Computed values

compound	symmetry	system	theory	remark	result
MgAu₂F₈	P2₁/c	free holes	r2SCAN with spin–orbit coupling	The holes are so heavy that they may hop rather than move in bands, which the calculation assumes	Seebeck coefficient at 600 K (doping 1e+18 per cm³) 858 μV/K; Seebeck coefficient at 600 K (doping 1e+19 per cm³) 659 μV/K; Seebeck coefficient at 600 K (doping 1e+20 per cm³) 461 μV/K; Seebeck coefficient at 600 K (doping 1e+21 per cm³) 261 μV/K
Sr₂Mn₂OSe₂F₂	I4/mmm	temperature: 300 K	DFT-r2SCAN	-	lattice thermal conductivity (a) 2.1 W/(m K); lattice thermal conductivity (b) 2.1 W/(m K); lattice thermal conductivity (c) 0.92 W/(m K)